First-principles data

| Crystal | Case | Functional | Remark | Free-surface segregation energy from a substitutional site in bulk Mo (negative if bound) (solute left where the cleavage finds it) [eV] |
|---|---|---|---|---|
| Mg at the Σ19 symmetric tilt grain boundary of bcc Mo with boundary plane (116) and tilt axis [1-10] | solute concentration at the boundary of 1 atom/0.61 nm² | r2SCAN meta-GGA | not checked against measurements | -1.61 |